crystal & space group & method & result \\
\hline
GaAlAs2 & P3m1 & PET-OMAD-S (machine-learned potential) & Hill-averaged shear modulus GH 35.61 GPa; Hill-averaged Young's modulus 90.91 GPa; elastic stiffness constant C11 119.6 GPa; elastic stiffness constant C12 50.61 GPa; elastic stiffness constant C13 31.90 GPa; elastic stiffness constant C33 142.4 GPa \\
Ba2ZnSeO6 & Fm-3m, No. 225 & AM05 & Hill-averaged shear modulus GH 55.46 GPa; Hill-averaged Young's modulus 145.2 GPa; elastic stiffness constant C11 160.2 GPa; elastic stiffness constant C12 109.5 GPa; elastic stiffness constant C44 93.00 GPa; νH 0.309 \\
Sr2MgCu & P4mm, No. 99 & PET-OMAD-S (machine-learned potential) & Hill-averaged shear modulus GH 12.87 GPa; Hill-averaged Young's modulus 32.49 GPa; elastic stiffness constant C11 46.36 GPa; elastic stiffness constant C12 8.55 GPa; elastic stiffness constant C13 13.94 GPa; elastic stiffness constant C33 39.82 GPa \\
IrCoCu2Al4 & Cmm2, No. 35 & PET-OMat-S (machine-learned potential) & Hill-averaged shear modulus GH 82.62 GPa; Hill-averaged Young's modulus 210.8 GPa; νH 0.276; longitudinal sound velocity vl (polycrystalline) 5.887 km s⁻¹; speed of sound (shear waves, polycrystal) 3.277 km s⁻¹; θD^el 460.7 K \\